Crystal; Symmetry; Case; Functional; Remark; Result
an extra Ca atom in fluorosilicate glass (SiOF) with 7% F; -; charge +1, Fermi level at mid-gap, mean over cells' lowest sites; PBEsol on r2SCAN geometries; "not checked against measurements; the glass is a bond-switching model; charge or spin leaves the guest in some cells"; "solution energy (against bulk Ca) -0.57 eV; solution energy (against a free Ca atom) -2.68 eV"
ZrB2; P6/mmm, #191; substitutional Ru on the Zr site, element-rich limits at μi = μi(pure element) or where a vacancy formation energy reaches zero, other compounds neglected; RPBE on r2SCAN geometries; "not checked against measurements; may not be converged with the cell's size"; "solution energy (Zr-rich, Ru from bulk Ru) 4.28 eV; solution energy (B-rich, Ru from bulk Ru) 1.29 eV"
an extra Cu atom in hydrogenated amorphous silicon carbonitride (SiCN:H) with 21% H; -; charge 0, mean over cells' lowest sites; PBEsol on r2SCAN geometries; "not checked against measurements; the glass is a bond-switching model; charge or spin leaves the guest in some cells; the guest binds to a flaw of the glass in some cells; the glass settled further in some cells"; "solution energy (against bulk Cu) 0.80 eV; solution energy (against a free Cu atom) -3.27 eV"
WN; Pm-3m, #221; substitutional Ti on the W site; RPBE on r2SCAN geometries; not checked against measurements; solution energy (against bulk Ti and bulk W) -1.35 eV
La atom inserted into amorphous ZrO2; -; q = +3 e, Fermi level in mid-gap, arithmetic mean over the global-minimum sites of the cells; HSE06 on r2SCAN geometries; "not checked against measurements; a learned potential made the glass; this method may prefer other sites"; solution energy (against a free La atom) -10.43 eV
Hg atom inserted into amorphous Pd78Cu6Si16; -; relaxed from the largest voids, site-averaged; r2SCAN meta-GGA; "not checked against measurements; a learned potential made the glass"; "solution energy (against bulk Hg) 0.38 eV; solution energy at the easiest hop's saddle (against bulk Hg) 1.09 eV"
Al2Cu; I4/mcm, #140; bound N–vacancy pair, with the vacancy on the Cu site,, Cu vacancy creation plus N insertion beside 4 Al, chemical potentials set by N2 gas and pure copper; RPBE on rescaled r2SCAN geometries; not checked against measurements; "solution energy (without zero-point energy) 0.02 eV; solution energy (with zero-point energy from r2SCAN) 0.05 eV"
low-k organosilicate glass (SiCOH) with a 1:1 CH3:Si ratio (Si22C22O33H66 supercell); -; one H2 molecule, at the minimum-energy site of one simulation cell, centre 2.39 Å from the closest atom of the guest-free glass, closest contact H···H = 2.47 Å; r2SCAN+rVV10; "not checked against measurements; the glass is a bond-switching model"; "solution energy (from the free gas, negative if bound) -0.11 eV; zero-point correction to the solution energy 0.06 eV"
W; Im-3m; interstitial Br, most stable site, Br next to 5 W, host W displaced off the lattice sites, Br taken from HBr with release of H2; PBEsol on rescaled r2SCAN geometries; "not checked against measurements; the small cell strains the interstitial, raising its energy"; "solution energy (without zero-point energy) 11.19 eV; solution energy (with zero-point energy from r2SCAN) 11.22 eV"
an extra La atom in amorphous Al2SiO5; -; charge 0, mean over cells' lowest sites; r2SCAN+rVV10 on r2SCAN geometries; "not checked against measurements; a learned potential made the glass; charge or spin leaves the guest in some cells"; "solution energy (against bulk La) -1.26 eV; solution energy (against a free La atom) -5.48 eV"
Al atom inserted into amorphous MgSiO3; -; q = +3 e, Fermi level in mid-gap, arithmetic mean over the global-minimum sites of the cells; r2SCAN meta-GGA; "not checked against measurements; a learned potential made the glass"; "solution energy (against bulk Al) -2.38 eV; solution energy (against a free Al atom) -5.97 eV"
Ni3Al; Pm-3m; O trapped at a vacancy of Ni, O next to 4 Ni, including the vacancy's formation, O taken from H2O with release of H2, removed Ni referred to the pure element; RPBE on rescaled r2SCAN geometries; "not checked against measurements; run without spin, though r2SCAN would give the crystal moments"; "solution energy (without zero-point energy) 2.74 eV; solution energy (with zero-point energy from r2SCAN) 2.52 eV"
hydrogen-free a-SiOC containing 9 at.% carbon (Si42C10O64 cell); -; one Xe atom, at the minimum-energy site of one simulation cell, centre 3.46 Å from the closest atom of the guest-free glass, closest contact Xe···O = 3.49 Å; r2SCAN+rVV10; "not checked against measurements; the glass is a bond-switching model"; "solution energy (from the free gas, negative if bound) -0.43 eV; zero-point correction to the solution energy 0.01 eV"
Ru atom inserted into amorphous Y2Si2O7; -; q = -1 e, Fermi level in mid-gap, arithmetic mean over the global-minimum sites of the cells; r2SCAN meta-GGA; "not checked against measurements; a learned potential made the glass"; "solution energy (against bulk Ru) 4.65 eV; solution energy (against a free Ru atom) -1.62 eV"
amorphous SiO2 of low density; -; one triplet O2 molecule, at one cell's lowest site, centred 3.25 Å from the nearest atom of the undisturbed glass, closest contact O to O 3.19 Å; r2SCAN on r2SCAN+rVV10 geometries; "not checked against measurements; the glass is a bond-switching model; the search can miss sites where the gas takes an electron or reacts"; solution energy (from the free gas, negative if bound) -0.10 eV
organosilicate glass (SiCOH) with CH3/Si = 1/3 (Si30C10O55H30 model); -; one HCl molecule, at the minimum-energy site of one simulation cell, centre 2.44 Å from the closest atom of the guest-free glass, closest contact H···O = 1.92 Å; rev-vdW-DF2 on r2SCAN+rVV10 geometries; "not checked against measurements; the glass is a bond-switching model"; solution energy (from the free gas, negative if bound) -0.44 eV
Ti5Si3; P63/mcm; Al on Ti's site, the lowest of the inequivalent sites; r2SCAN meta-GGA; not checked against measurements; solution energy (against bulk Al and bulk Ti) 1.23 eV
AlNi; Pm-3m, #221; substitutional Ti on the Al site; PBEsol on r2SCAN geometries; not checked against measurements; solution energy (against bulk Ti and bulk Al) 0.39 eV
TaB2; P6/mmm, #191; substitutional Cu on the Ta site; PBEsol on r2SCAN geometries; not checked against measurements; solution energy (against bulk Cu and bulk Ta) 2.32 eV
single Bi impurity atom in fluorosilicate glass (FSG) (SiOF) with 7% F; -; q = +1 e, Fermi level in mid-gap, arithmetic mean over the global-minimum sites of the cells; r2SCAN meta-GGA; "not checked against measurements; the glass is a bond-switching model"; "solution energy (against bulk Bi) 2.62 eV; solution energy (against a free Bi atom) 0.34 eV"
W2C; P-31m; interstitial Ru; optB86b-vdW on r2SCAN geometries; not checked against measurements; solution energy (against bulk Ru) 4.83 eV
organosilicate glass (SiCOH) with CH2 as a quarter of its bridges (modelled as Si32C16O48H32); -; one Kr atom, at one cell's lowest site, centred 3.37 Å from the nearest atom of the undisturbed glass, closest contact Kr to H 3.39 Å; PBE0-D3(BJ) on r2SCAN+rVV10 geometries; "not checked against measurements; the glass is a bond-switching model"; solution energy (from the free gas, negative if bound) -0.32 eV
Ir atom inserted into amorphous Ta75Si25; -; relaxed from the largest voids, site-averaged; r2SCAN meta-GGA; "not checked against measurements; a learned potential made the glass"; solution energy (against bulk Ir) -0.20 eV
Sn atom inserted into amorphous AlN; -; q = +4 e, Fermi level in mid-gap, arithmetic mean over the global-minimum sites of the cells; PBEsol on r2SCAN geometries; "not checked against measurements; a learned potential made the glass"; "solution energy (against bulk Sn) 4.45 eV; solution energy (against a free Sn atom) 0.89 eV"
Rh; Fm-3m, #225; O interstitial, lowest-energy site, O coordinated by 4 Rh, relative to gas-phase O2; r2SCAN+rVV10 on rescaled r2SCAN geometries; the same calculation in r2SCAN missed its lab check on heats of solution; "solution energy (without zero-point energy) 1.04 eV; solution energy (with zero-point energy from r2SCAN) 1.10 eV"
AlIr; Pm-3m, #221; bound S–vacancy pair, with the vacancy on the Ir site,, 8 Al and 1 Ir around the S atom, energy to form the vacancy counted, S2 gas as the S source, removed Ir placed in a pure Ir reservoir; r2SCAN meta-GGA; "not checked against measurements; the real crystal is probably full of vacancies, unlike this ideal one"; "solution energy (without zero-point energy) 3.27 eV; solution energy (with zero-point energy) 3.29 eV"
an extra La atom in amorphous SiO2 with one OH group to six Si; -; charge +1, Fermi level at mid-gap, mean over cells' lowest sites; PBEsol on r2SCAN geometries; "not checked against measurements; the glass is a bond-switching model"; "solution energy (against bulk La) -3.60 eV; solution energy (against a free La atom) -8.35 eV"
Ir atom inserted into amorphous SiO2; -; q = +3 e, Fermi level in mid-gap, arithmetic mean over the global-minimum sites of the cells; HSE06 on r2SCAN geometries; "not checked against measurements; a learned potential made the glass"; solution energy (against a free Ir atom) 3.88 eV
TaC; Fm-3m; Au on Ta's site, rich limits set by the pure elements or spontaneous vacancies, ignoring other compounds; optB86b-vdW on r2SCAN geometries; not checked against measurements; "solution energy (Ta-rich, Au from bulk Au) 6.02 eV; solution energy (C-rich, Au from bulk Au) 5.42 eV"
AlRu; Pm-3m, #221; substitutional Ag on the Ru site, element-rich limits at μi = μi(pure element) or where a vacancy formation energy reaches zero, other compounds neglected; PBEsol on r2SCAN geometries; not checked against measurements; "solution energy (Ru-rich, Ag from bulk Ag) 0.45 eV; solution energy (Al-rich, Ag from bulk Ag) -0.81 eV"
La atom inserted into amorphous La2O3; -; q = +3 e, Fermi level in mid-gap, arithmetic mean over the global-minimum sites of the cells; HSE06 on r2SCAN geometries; "not checked against measurements; a learned potential made the glass; the glass settled further in some cells"; solution energy (against a free La atom) -9.93 eV
HfB2; P6/mmm, #191; Ru interstitial; r2SCAN meta-GGA; "not checked against measurements; may not be converged with the cell's size; it pushes an atom of B off its site"; solution energy (against bulk Ru) 9.58 eV